Simulation summary

We ran r2SCAN meta-GGA on Va_S^× in Ag2HgGeS4 (space group Pc) (site 2a at 0.83 0.33 0.73, S-rich) and found that its ΔEf is 1.51 eV. When the (0 1 0) InGa2Cl7 surface (space group Pna21) (top layer Cl, then a half-occupied layer of Cl and Cl) is calculated with r2SCAN+rVV10, the surface energy σ is 0.15 J m-2. We ran r2SCAN+U on the (1 0 0) SrCaCrF7 surface (space group Pnma) (top layer F, then CaF4, from the bulk band edges) and found that its electron affinity is 3.22 eV. We ran r2SCAN with HSE06 band edges on F_O in strontium zinc tungstate (space group P21/c) (site 4e at 0.31 0.24 0.03, in the growth that favours it most) (remark: further charges may be stable; The perfect crystal gains by a distortion that a defect or a carrier set off in another calculation, so it is probably unstable at 0 K, and these numbers are for the undistorted form) and found that its defect formation energy ΔHD,q (q = +1, EF = EV) is -2.48 eV and its defect formation energy ΔHD,q (q = 0, EF = EV) is 1.11 eV. When In_Cd in MgCd2Te3 (space group Cc) (site 4a at 0.0 0.25 0.5, in the growth that favours it most) is calculated with r2SCAN+rVV10 with HSE06 band edges, the defect formation energy ΔHD,q (q = +1, EF = EV) is -0.96 eV and the defect formation energy ΔHD,q (q = -1, EF = EV) is 2.94 eV. We ran r2SCAN with HSE06 band edges on Cl_O in Y2O2(O2) (space group C2/m) (site 4i at 0.41 0 0.56) and found that its no. of unpaired e⁻ (charge +1) is 0.00, its no. of unpaired e⁻ (charge 0) is 1 and its no. of unpaired e⁻ (charge -1) is 0.00. When F_I in RhTe6I3 (space group R-3c) is calculated with r2SCAN+rVV10 with HSE06 band edges, the zero-phonon transition energy for hole capture by the q = -2 defect is 1.02 eV, the structural relaxation energy after a defect of charge -2 captures a hole is 0.36 eV, the mean phonon energy of the q → q + 1 hole-capture transition with q = -2 is 10 meV, the lower bound on the Huang–Rhys factor S for hole capture in charge state -2 is 37.2, the classical activation energy for non-radiative capture of a hole by the defect with charge -2 is 0.30 eV and the emission peak energy for radiative hole capture in charge state -2 is 0.66 eV. We ran r2SCAN+rVV10 with HSE06 band edges on As vacancy in AsS2 (space group P21) (site 2a at 0.27 0.28 0.94, in the growth that favours it most) (remark: From another starting structure this defect rearranged the whole cell, so a lower form exists, its energies are upper limits, and its levels may be wrong) and found that its ΔHf (EF = E_VBM + Eg/2) is 1.14 eV. When the (10-11) ErMn2 surface (space group P63/mmc) (top layer a half-occupied layer of Mn, then Mn and ErMn) is calculated with r2SCAN meta-GGA, the work function φ is 3.43 eV. We ran r2SCAN meta-GGA on the (310) surface of ZnCN2 (space group I-42d) (ending in Zn over N, half a plane of C2N4, C, Zn, N and Zn, from the bulk band edges) and found that its electron affinity is 2.24 eV. When Va_O in Ba2Bi2O5 (space group P21/c) (site 4e at 0.31 0.73 0.96) is calculated with r2SCAN with HSE06 band edges (remark: further charges may be stable), the (+2/0) charge transition level above the VBM is 2.04 eV and the (+2/0) charge transition level below the CBM is 0.90 eV. When the (1 0 0) K2NaTlO3 surface (space group P21/c) (top layer K, then Na, from the bulk band edges) is calculated with r2SCAN meta-GGA, the E_vac − E_VBM is 3.42 eV. We ran HSE06 hybrid DFT on C vacancy in C7H10N2 (space group P21/c) (site 4e at 0.24 0.66 0.52) (remark: further charges may be stable; From another starting structure this defect rearranged the whole cell, so a lower form exists, its energies are upper limits, and its levels may be wrong) and found that its (+1/0) charge transition level above the VBM is 0.28 eV and its (+1/0) charge transition level below the CBM is 4.03 eV. We ran r2SCAN+rVV10 with HSE06 band edges on Cl_Se in TlSbP2Se6 (space group P21) (site 2a at 0.09 0.7 0.23, in the growth that favours it most) and found that its defect formation energy ΔHD,q (q = +1, EF = EV) is -0.30 eV and its defect formation energy ΔHD,q (q = -1, EF = EV) is 1.95 eV. When Va_N in Hf2N2S (space group Immm) is calculated with HSE06 hybrid DFT, the (+3/+2) charge transition level above the VBM is 0.96 eV, the (+3/+2) charge transition level below the CBM is 2.25 eV, the (+2/+1) charge transition level above the VBM is 1.26 eV, the (+2/+1) charge transition level below the CBM is 1.95 eV, the (+1/0) charge transition level above the VBM is 2.86 eV and the (+1/0) charge transition level below the CBM is 0.35 eV. We ran r2SCAN meta-GGA on the (0 1 0) RuAsTe surface (space group P21/c) (top layer As, then Te) and found that its vertical relaxation of surface arsenic (negative towards the centre of the slab) is -0.01 Å.